formula	space group	theory	hole mass (harmonic mean over directions) [m_e]
CdAgAsS$_4$	I$\bar{4}$, #82	mBJ	1.742